{"compound": "V4Mo3Fe", "space_group": "P4/mmm, tetragonal", "method": "optPBE-vdW", "density of states within about 0.4 eV of the Fermi level [states/eV per atom]": 0.818, "spin polarisation near the Fermi level [%]": 13.29, "largest spin moment on one atom [μB]": 1.027}
{"compound": "fluorite-type PtSn2", "space_group": "Fm-3m", "method": "OFR2", "density of states within about 0.4 eV of the Fermi level [states/eV per atom]": 0.358}
{"compound": "Ta2MoZn", "space_group": "P4/mmm, tetragonal", "system": "In_Zn, 1 in 8", "method": "r2SCAN+D3(BJ)-ATM+SOC", "density of states within about 0.4 eV of the Fermi level [states/eV per atom]": 0.444}
{"compound": "Fe2Pt3", "space_group": "Fdd2, orthorhombic", "system": "neutral Vac_Pt (site 1 of 2), 30-atom cell", "method": "r²SCAN", "density of states within about 0.4 eV of the Fermi level [states/eV per atom]": 0.651, "spin polarisation near the Fermi level [%]": -51.11, "net spin moment of the cell [μB]": 46.12, "largest spin moment on one atom [μB]": 3.429}
{"compound": "HfZrTi2As2", "space_group": "I4mm, tetragonal", "system": "neutral As_Zr, 30-atom cell", "method": "HSE", "density of states within about 0.4 eV of the Fermi level [states/eV per atom]": 0.422}
{"compound": "AuSnSb2", "space_group": "I-42d, tetragonal", "system": "neutral Au_Sb, 32-atom cell", "method": "GGA-PBEsol", "density of states within about 0.4 eV of the Fermi level [states/eV per atom]": 0.446}
{"compound": "In3PSb2", "space_group": "P-3m1, trigonal", "system": "neutral P_Sb, 24-atom cell", "method": "r²SCAN", "density of states within about 0.4 eV of the Fermi level [states/eV per atom]": 0.427}
{"compound": "Mg3ZrCu4", "space_group": "R-3m, rhombohedral", "system": "Mo_Zr, 1 in 4", "method": "GGA-PBEsol", "density of states within about 0.4 eV of the Fermi level [states/eV per atom]": 0.447}
{"compound": "HfZrTaSi6", "space_group": "P2, monoclinic", "system": "W_Ta, 1 in 4", "method": "HSE", "density of states within about 0.4 eV of the Fermi level [states/eV per atom]": 0.208}
{"compound": "RuIr2NiAl4", "space_group": "P4mm, tetragonal", "system": "Pt_Ir (14-fold site), 1 in 8", "method": "HSE03", "density of states within about 0.4 eV of the Fermi level [states/eV per atom]": 0.193}
{"compound": "MgAgSe2O6", "space_group": "C2/m", "method": "DFT-LDA", "density of states within about 0.4 eV of the Fermi level [states/eV per atom]": 0.213}
{"compound": "Au2In3Sn", "space_group": "P-4m2, tetragonal", "system": "neutral In_Au, 24-atom cell", "method": "OFR2", "density of states within about 0.4 eV of the Fermi level [states/eV per atom]": 0.351}
{"compound": "TiS", "space_group": "P-6m2", "system": "C substituting for S, 1 in 27", "method": "HSE", "density of states within about 0.4 eV of the Fermi level [states/eV per atom]": 0.202}
{"compound": "HfNb2Mo", "space_group": "F-43m, cubic", "system": "Sc_Hf, 1 in 8", "method": "r²SCAN", "density of states within about 0.4 eV of the Fermi level [states/eV per atom]": 1.361}
{"compound": "V2RhC", "space_group": "P6_3/mmc, hexagonal", "system": "neutral Va_Rh, 32-atom cell", "method": "r2SCAN+SOC", "density of states within about 0.4 eV of the Fermi level [states/eV per atom]": 0.741}
{"compound": "CuMnFe4O8", "space_group": "F-43m, cubic", "system": "neutral Vac_Fe, 28-atom cell", "method": "GGA-PBEsol", "density of states within about 0.4 eV of the Fermi level [states/eV per atom]": 0.812, "spin polarisation near the Fermi level [%]": -48.33, "net spin moment of the cell [μB]": 19.78, "largest spin moment on one atom [μB]": 3.340}
{"compound": "Sr4Ir3PtSi4", "space_group": "I-42m, tetragonal", "method": "r²SCAN", "density of states within about 0.4 eV of the Fermi level [states/eV per atom]": 0.398, "energy of mixing from SrIrSi and SrPtSi in the P4/nmm structure [meV/atom]": -8.488}
{"compound": "ScPtPdIn", "space_group": "F-43m", "system": "Ge substituting for In, 1 in 8", "method": "HSE", "density of states within about 0.4 eV of the Fermi level [states/eV per atom]": 0.374}
{"compound": "CsTcCl6", "space_group": "R-3m, rhombohedral", "method": "r2SCAN+D3(BJ)", "remark": "doubtful: the average over energy may be far from the value at the Fermi level itself, and can even change the other way", "density of states within about 0.4 eV of the Fermi level [states/eV per atom]": 0.880}
{"compound": "NbMo3S7Se", "space_group": "Pm, monoclinic", "system": "Bi_Mo (next to 6 S), 1 in 6", "method": "HSE06+D3(BJ)", "density of states within about 0.4 eV of the Fermi level [states/eV per atom]": 0.125}
{"compound": "HfPdSb", "space_group": "Pnma, orthorhombic", "method": "GGA-PBEsol", "density of states within about 0.4 eV of the Fermi level [states/eV per atom]": 0.425}
{"compound": "BaPd2Ag4", "space_group": "I4/mmm, tetragonal", "method": "r2SCAN+SOC", "density of states within about 0.4 eV of the Fermi level [states/eV per atom]": 0.317}
{"compound": "Zr2GaC", "space_group": "R3m", "system": "In substituting for Ga, 1 in 7", "method": "HSE", "density of states within about 0.4 eV of the Fermi level [states/eV per atom]": 0.273}
{"compound": "Mg12AuIn3", "space_group": "P4/mmm, tetragonal", "system": "neutral Vac_Mg (site 2 of 5), 32-atom cell", "method": "r²SCAN", "remark": "doubtful", "density of states within about 0.4 eV of the Fermi level [states/eV per atom]": 0.407}